* cleavage of the Ge–Ge bond in GeH(GeH3)2-GeH3 (Ge cluster model) by HF in aqueous solution, explicit solvation by 3 extra waters, 1 molar etchant, direct channel, not via an adduct: ωB97M-V/SMD//B3LYP-D4 (remark: this method missed its lab check) electronic energy of the reactant complex relative to the separated reactants -25.6 kJ/mol, electronic energy of the transition state relative to the separated reactants (Ge-F forms, Ge-Ge breaks and 4 H transfers) 121.6 kJ/mol, electronic energy of the product complex relative to the separated reactants -3.3 kJ/mol
* aqueous cleavage of the Al-N bond of [Al(OH)3-NH2]⁻ (a cluster model of AlN in an alkali) by water, pure-water hydrolysis, 3 explicit water molecules added: PBE0-D3(BJ)/SMD//B3LYP-D4 (remark: this method missed its lab check; the change with temperature is unreliable; the metal has fewer neighbors than in many solids, so may react far more easily than its film; the metal may hold too few waters; ωB97M-V's barriers on metals are below measured ones) log10 of the Eyring rate per bond in s⁻¹ (80 °C, in pure water) 12.2, log10 of the Eyring rate per bond in s⁻¹ (160 °C, in pure water) 12.6
* ScAl [Pm-3m], V_Sc–Cl complex, Cl coordinated by 1 Al and 4 Sc, one Al atom displaced from its own site onto the Sc sublattice: r2SCAN meta-GGA (remark: rough, from a coarse k-mesh) relaxation volume 6.8 Å³
* β-trisilicon tetranitride, Rh interstitial (Rh_{i}), lowest formation energy configuration for each q: r2SCAN meta-GGA (remark: the supercell may bias an open shell's anisotropy; not checked against measurements) lowest principal value of the elastic dipole (positive if it expands the crystal) (charge +1, Fermi level at the valence band top) 4.7 eV, middle principal value of the elastic dipole (positive if it expands the crystal) (charge +1, Fermi level at the valence band top) 5.0 eV, highest principal value of the elastic dipole (positive if it expands the crystal) (charge +1, Fermi level at the valence band top) 5.0 eV
* an isolated pair of neutral Br and Pd atoms, lowest electronic state found, relative to the separate atoms: scalar-relativistic CCSD(T) (remark: not checked against measurements) interaction energy (1.1 Å apart) 110.9 eV, interaction energy (1.2 Å apart) 68.91 eV, interaction energy (1.3 Å apart) 42.77 eV, interaction energy (1.4 Å apart) 26.30 eV, interaction energy (1.5 Å apart) 15.72 eV, interaction energy (1.6 Å apart) 8.883 eV
* α-aluminum(III) oxide [R-3c], C at the O position (C_{O}), charge 0, spin 1, about C2 symmetry, nucleus: O with 4 Al at 1.86 to 1.95 Å, 2.91 Å from the atom with the most spin, mean of 2 alike: DD-PBE0 on HSE06 geometries isotropic ¹⁷O hyperfine coupling a -2.97 MHz, axial ¹⁷O hyperfine coupling b (A∥ = a + 2b) -1.28 MHz, quadrupole coupling eQVzz/h of ¹⁷O 2.36 MHz, net spin on the atom (in its Voronoi cell) 0.012 electrons
* H-terminated Si(110) (one H per surface Si atom), etch step (*Si)(*SiH)2SiH + HCl(g) → (*Si)(*SiH)2SiCl + H2(g) (HCl replacing H), lateral cell size: 1.25 nm²: HSE06-D3(BJ)//r2SCAN+rVV10 with a ωB97M-V cluster correction (remark: r2SCAN+rVV10 missed its lab check on barriers) activation barrier (from the adsorbed state) 1.55 eV, transition-state energy (relative to the separated reactants) 1.42 eV, reverse barrier (from the adsorbed products) 1.53 eV
* RhSn [P213], structure optimized with r2SCAN: LAK product ρλ of resistivity and mean free path (constant mean free path) 49.2 ×10⁻¹⁶ Ω m²
* non-crystalline SiO2, one CO molecule, most stable site in a single supercell, center 3.07 Å from the nearest unperturbed host atom, shortest guest–host distance d(C–O) = 3.04 Å: r2SCAN on r2SCAN+rVV10 geometries (remark: not checked against measurements; a learned potential made the glass) solution energy (from the free gas, negative if bound) -0.07 eV
* β-Ga2O3 [C2/m], W on Ga's site, on the Ga site with 6 O neighbours at a mean 2.00 Å, net spin 0 μB at charge +3 and 1 μB at charge +2: HISS (remark: the host also self-traps holes; such barriers missed their lab check, and real ones can be far lower) classical capture barrier from the configuration-coordinate curves (hole capture at charge +2) 0.32 eV, Marcus capture barrier (hole capture at charge +2) 0.26 eV
* isolated neutral Zr–Au diatomic system, lowest-lying state found, central collision (b = 0), energy in the centre-of-mass frame: scalar-relativistic r2SCAN (remark: not checked against measurements; r2SCAN's free Zr atom has a configuration that isn't the lowest in CCSD(T)) distance of closest approach (at 1 eV) 1.934 Å, distance of closest approach (at 3 eV) 1.852 Å, distance of closest approach (at 10 eV) 1.679 Å, distance of closest approach (at 30 eV) 1.462 Å, distance of closest approach (at 100 eV) 1.199 Å
* gaseous C3F8, name: octafluoropropane: ωB97M-V//ωB97X-D3(BJ) change in the cation's energy on relaxing from the neutral's geometry -1.16 eV
* amorphous InGaZnO4 (a-InGaZnO4), Zn atom (bonded to 3 O and 1 H; to 4 O without the defect; 1.72 Å from the defect) at an O vacancy holding one H (charge +1; as H on metal; the missing O was bonded to 2 Ga and 2 Zn; nearest metals Zn at 1.7 Å, Ga at 1.7 Å, Ga at 2.3 Å, Zn at 2.6 Å and Zn at 3.6 Å): LAK on r2SCAN geometries (remark: such values missed their lab check; a learned potential made the glass) quadrupole coupling C_Q of ⁶⁷Zn 30.2 MHz
* isolated neutral He–Cl diatomic system, lowest-lying state found, central collision (b = 0), energy in the centre-of-mass frame: scalar-relativistic CCSD(T) (remark: not checked against measurements) distance of closest approach (at 1 eV) 1.732 Å, distance of closest approach (at 3 eV) 1.418 Å, distance of closest approach (at 10 eV) 1.058 Å, distance of closest approach (at 30 eV) 0.761 Å, distance of closest approach (at 100 eV) 0.531 Å, distance of closest approach (at 300 eV) 0.3495 Å
* gas-phase DEA reaction CFI2 + e⁻ → CFI + I⁻: PBE0-D3(BJ)//ωB97X-D3(BJ) (remark: not checked against measurements) thermochemical threshold energy at 0 K -1.29 eV
* Ni [Fm-3m], Y on Ni's site: RPBE (remark: this method missed its lab check) relaxation volume 14.4 Å³, slope of the formation energy with tensile biaxial strain in the (111) plane -228 meV/%, slope of the formation energy with tensile strain under uniaxial stress along [100] -46 meV/%
* amorphous In-Ga-Zn-O (In:Ga:Zn = 1:2:1), O atom (bonded to 3 In and 1 Zn; 3.88 Å from the defect) at an O vacancy (charge 0; the missing O was bonded to 1 In, 1 Ga and 1 Zn; nearest metals Ga at 1.6 Å, Zn at 1.8 Å, In at 2.0 Å, Zn at 3.4 Å and Ga at 3.5 Å): r2SCAN meta-GGA (remark: not checked against measurements; a learned potential made the glass; with the core hole its sign may differ) initial-state O 1s binding-energy shift (relative to its element's mean in the defect-free film) 0.26 eV, initial-state O 1s binding-energy shift (relative to the same atom without the defect) -0.02 eV
* HfO2 [Pca21], Si on Hf's site, charge +1, spin 1/2, about C1 symmetry, nucleus: O with 1 Si at 1.87 Å and 2 Hf at 2.10 to 2.23 Å, 2.23 Å from the atom with the most spin: r2SCAN on HSE06 geometries (remark: the electron may be partly the host's own) quadrupole coupling eQVzz/h of ¹⁷O -3.25 MHz, net spin on the atom (in its Voronoi cell) 0.263 electrons
* amorphous SiOCN with 11% H (modelled as Si40O40N18C10H14), reaction Si-C + NH3 → Si-NH2 + H-C of one molecule with one Si-C bond, at one 1.98 Å bond picked for a low transition state and for a low product, with the attacked Si bonded to 2 O, 1 N and 1 C, and the leaving C to 2 H and 2 Si at angles of 97°, 109° and 140° to the bond: r2SCAN on r2SCAN+rVV10 geometries (remark: barely checked against measurements; the glass is a bond-switching model; probably about 0.2 eV too low, to judge by coupled cluster on molecules) transition-state energy (relative to the free gas and the empty glass) 0.47 eV
* phosphosilicate glass with one P to eight Si (modelled as Si32P4O74), reaction P-O + H2O → P-OH + H-O of one molecule with one P-O bond, lowest found in a search over such bonds: PBE0-D3(BJ) on r2SCAN+rVV10 geometries (remark: barely checked against measurements; the glass is a bond-switching model; probably about 0.2 eV too low, to judge by coupled cluster on molecules; a higher saddle may lie on the way; the H passes by way of another atom) transition-state energy (relative to the free gas and the empty glass) 0.84 eV
* hexagonal lanthanum sesquioxide [P-3m1], Fe at the La position (Fe_{La}), lowest formation energy configuration for each q: HSE06 hybrid DFT (remark: not checked against measurements) transition level above valence band (+2/+1) 0.65 eV, pressure coefficient of the transition level's height above the valence band (+2/+1) -5 meV/GPa, pressure coefficient of the transition level's depth below the conduction band (+2/+1) 10 meV/GPa
* unsupported (111) nanosheet comprising 5 cationic layers of m-Hf0.5Zr0.5O2 (P21/c), alternately stacked Hf and Zr planes, 1 × (3 O removed, 2 N put in their place) per side per 49 Å² cell: LDA on r2SCAN+rVV10 geometries (remark: not checked against measurements) surface energy (mean of both faces, relative to the crystal and free NH3 and H2O at 0 K) 3.3 J/m², energy relative to the bulk monoclinic (P21/c) phase and free NH3 and H2O at 0 K 998.7 meV per cation, energy change from the bare film (per 3 O replaced by 2 N, taking up NH3 and giving off H2O, negative if favorable) 5.160 eV, magnitude of the difference between its faces' vacuum levels 0.09 eV
* aqueous cleavage of the Si-P bond of SiH2(OH)-PH2 (a cluster model of phosphorus-doped silicon) by OH⁻, 3 added explicit waters, c(etchant) = 1 mol/L, along the associative path: r2SCAN-D4/SMD//B3LYP-D4 (remark: this method missed its lab check; the change with temperature is unreliable) log10 of the Eyring rate per bond in s⁻¹ (80 °C, 1 mol/L of etchant) 4.5
* bare Cu(111) substrate, ordered monolayer of the carboxylic acid C13H23F3O2 (R-COOH → RCOO* + ½ H2, R = 12,12,12-trifluorododecyl), 1-molecule cell, 4.55 molecules/nm²: r2SCAN+rVV10 on rev-vdW-DF2 geometries (remark: this kind of calculation missed its lab check; such changes were mostly too negative) change in work function on coating 0.25 eV
* clean (110) surface of tungsten, one impact of a neutral 25 eV Ar atom, perpendicular incidence, nominal impact point 0.1 Å from the midpoint of the top layer's widest interatomic gap, incidence axis 1.57 and 1.73 Å from W atoms in that layer, T_s = 0 K, depth zero at the host's topmost atom and increasing into the bulk: r2SCAN molecular dynamics (remark: one trajectory, not a mean) distance from the projectile to its nearest atom (at 57.6 fs) 2.06 Å, distance from the projectile to its nearest atom (at 76.3 fs) 2.58 Å, distance from the projectile to its nearest atom (at 90.8 fs) 3.09 Å, distance from the projectile to its nearest atom (at 117.9 fs) 3.98 Å, distance from the projectile to its nearest atom (at 131.3 fs) 4.44 Å
* gas-phase reaction [YH3]2 → 2 YH3: PBE0-D3(BJ) (remark: not checked against measurements) dissociation enthalpy at 298 K 293.8 kJ/mol, reaction entropy at 298 K and 1 bar 192 J/(mol K)
* aluminium arsenide (AlAs) [F-43m], perfect dislocation of pure screw character, Burgers vector 1/2⟨110⟩, line along ⟨110⟩, core structure: glide set, reconstructed with a double period, dipole array with cores 20 Å apart: HSE06 on r2SCAN geometries (remark: not checked against measurements) line energy (core and elastic parts) 0.826 eV/Å
* α-PbO2-type TiO2 with 2 B for Ti and 1 O vacancy in 12 formula units, lowest arrangement found, stress-free, space group P1: r2SCAN+rVV10 (remark: not checked against measurements; the α-PbO2-type cell's phonons weren't tested) mean bond length of Ti 1.922 Å, effective coordination number of Ti 5.2, mean bond length of B 1.386 Å, effective coordination number of B 3
* elemental tantalum (Ta) [Im-3m], rhodium on a tantalum site at a coherent twin boundary (CTB) on (112), after a lateral shift from the ideal structure: RPBE on r2SCAN geometries (remark: not checked against measurements) segregation energy (on the site nearest the fault plane, negative if bound) 0.131 eV, segregation energy (on the lowest site near the fault, negative if bound) 0.114 eV
* gas-phase reaction Zr(NMe2)3(O2CH) → ZrH(NMe2)3 + CO2: transition-state theory on CCSD(T)//PBE0-D3(BJ) (remark: not checked against measurements; the saddle lies below the separated products) log10 of the high-pressure rate constant in s⁻¹ (200 °C) -7.5, log10 of the high-pressure rate constant in s⁻¹ (300 °C) -3.8, log10 of the high-pressure rate constant in s⁻¹ (400 °C) -1.3
* monoclinic (P21/c) Hf0.5Zr0.5O2 with La on 6.25% of the cation sites and compensating vacancies on 1.56% of the O sites, clamped to the polar phase's (111) plane at +3% biaxial strain, in its own lowest orientation, one quasi-random Hf15Zr15La2O63 cell: HSE06 on r2SCAN+rVV10 geometries (remark: not checked against measurements) energy relative to the polar Pca21 film -32.5 meV per formula unit
* reaction Ru(CH2CHCHCH2)* + O* → Ru(CH2CHCHCH)* + OH* on the Ru(0001) surface: RPBE//rev-vdW-DF2 activation barrier from the separately adsorbed reactants 1.51 eV